Simulation summary

Calculations on 5L MoSe2 (AbA/CaC/AbA/BcB/CaC) (stacking sequence read from the bottom up, capital letters denote anions) with HSE06 on r2SCAN+rVV10 geometries (remark: not checked against measurements) yield an E_CBM at wave vector 0.56 × ΓK w.r.t. the vacuum above the top surface of -4.010 eV, a wavefunction weight on layer 1 from the bottom at the conduction band edge Ec of 13 %, a wavefunction weight on layer 2 from the bottom at the conduction band edge Ec of 40 %, a wavefunction weight on layer 3 from the bottom at the conduction band edge Ec of 31 %, a wavefunction weight on layer 4 from the bottom at the conduction band edge Ec of 13 % and a wavefunction weight on layer 5 from the bottom at the conduction band edge Ec of 3 %.